First-principles data

1. Hf2Al3C2N3 in #44: LAK (remark: doubtful) directionally averaged hole effective mass (harmonic mean) 0.482 m_0
2. FeBi2LaO6 in #146: r²SCAN (remark: doubtful) directionally averaged hole effective mass (harmonic mean) 2.024 m_0
3. InScLaN3 in #44: PBEsol (remark: doubtful: the gap is so narrow that the bands may be inverted) directionally averaged hole effective mass (harmonic mean) 0.617 m_0
4. Zr2Lu2O7 pyrochlore: PW91 directionally averaged hole effective mass (harmonic mean) 1.227 m_0
5. CSi2O6 in #21: PBE (remark: doubtful) directionally averaged hole effective mass (harmonic mean) 2.442 m_0
6. TlKNa2F6 in #225: PBEsol directionally averaged hole effective mass (harmonic mean) 1.797 m_0
7. Si2GeO6 in #5, biaxially strained by +2.25% in the (001) plane: revPBE+D3(BJ) (remark: doubtful) directionally averaged hole effective mass (harmonic mean) 3.153 m_0
8. SnKCsCl6 in #216, -2.4% uniaxial deformation along [001]: PBE (remark: doubtful) directionally averaged hole effective mass (harmonic mean) 1.848 m_0